Within PBEsol, Mg$_{2}$STe (I$\bar{4}$2d) is found to have an average volume per atom of 27.4 Å³/atom.
Within PET-OMAD-S (machine-learned potential), Ge$_{3}$C (R3m) is found to have an average volume per atom of 16.9 Å³/atom.